Calculated properties

Sr$_{3}$Ba$_{3}$AsP$_{2}$Br$_{3}$ (space group Cm) was studied in r2SCAN+D3(BJ)-ATM, where its average high-frequency dielectric constant equals 5.123 and its orientationally averaged refractive index in the long-wavelength limit equals 2.263. Within optB88-vdW, NaGeSb (space group P6$_{3}$mc) is found to have an average volume per atom of 28 A^3/atom. Pd3TeSe (space group R3) was studied in PBEsol+DMFT, where its calculated E$_{gap}$ equals 0.0 eV. Al$_{3}$Ga$_{2}$Sb$_{3}$As$_{2}$ (space group Imm2) was studied in HSE06, where its effective mass of electrons equals 0.12 m_0.